amorphous HfO2 bearing 6.7 OH groups per square nanometer, Se atom (bonded to 2 H, and to Hf of the surface) of intact adsorbed H2Se, at a coverage of 0.84/nm²; r2SCAN on r2SCAN+rVV10 geometries (remark: one small patch, and a learned potential made the glass); Bader charge of Se (ground state): 0.10 e; Bader charge of Se (with the core hole, counting its charge): 0.21 e; adsorbate's gain of Bader electrons with the core hole (which overstates the charge transfer): 0.20